Simulation summary

crystal  symmetry  system  method  remark  result  experiment
L12 Ni3Co  #221  (001) biaxial strain, ε = +2.4%  HSE06 hybrid DFT  doubtful: the cells may be in different spin or electronic states, so their differences needn't come from the stated change; without LO-TO splitting  maximum zone-center phonon frequency (no LO-TO splitting) 302 cm^-1  -
α-oxygen (O)  -  P = 6 GPa  HSE06+D3  -  frequency of the lowest Γ-point optical mode (negative values denote imaginary frequencies) 51.87 cm^-1  -
Ni2GeO4  Fd-3m  -2% biaxial strain in the (001) plane  r2SCAN meta-GGA  -  largest on-site spin moment 1.670 μB; E_strained − E_unstrained 8.472 meV per atom; mean biaxial stress (tension positive) -7.031 GPa  unstrained Ni2GeO4 (cubic, Fd-3m): ordered moment = 2.2 μB (for Ni, 4.2 K)
CTe2  Pa-3  -  rVV10  without LO-TO splitting  maximum zone-center phonon frequency (no LO-TO splitting) 1046 cm^-1  -
MgHg2Zn2Te5  R3m  -  r2SCAN meta-GGA  -  mean atomic volume 32.3 Å^3/atom  -
monoclinic Ba3 Hf3 P1 Sb5  #8  -  r2SCAN+SOC  doubtful: it includes the strain energy of another functional's geometry  E_mix (ref. BaHfP2 and BaHfSb2, both R-3m) 16.91 meV per atom  -
ZnCd3SeS2Te  Cm  -  r2SCAN+D3(BJ)-ATM  -  ΔHf -0.71 eV per atom  -
orthorhombic Ca1 O2 Zn1  #63  -  DFT (PBEsol)  -  ΔHf -2.19 eV per atom  -